Computed values

HSE06 predicts that tetragonal BeCu₂GeS₄ (I4̄) ((001) biaxial strain, ε = -1.5%) has a lattice parameter a of 5.168 Å, a lattice parameter c of 10.22 Å, a volumetric mass density of 4.101 g/cm³, a mean nearest-neighbour distance of 2.168 Å, a shortest Be–neighbor distance in the first coordination shell of 2.104 Å and a longest Be bond length in the first coordination shell of 2.104 Å.